Computed values

Task: estimate the DD-PBE0 on HSE06 geometries result for N incorporated on the O sublattice complexed with a H interstitial in monoclinic ZrO₂ (charge +1, spin 1/2, on the O site with 3 Zr at a mean 2.09 Å, about C1 symmetry, nucleus: Zr with 6 O at 2.10 to 2.22 Å, 1 N at 2.22 Å and 1 H at 2.38 Å, 2.22 Å from the atom with the most spin) (remark: this charge is never the stable one; the isotropic part lacks core polarization).
Answer: anisotropic component (A∥ − A_iso)/2 of the ⁹¹Zr hyperfine tensor -1.54 MHz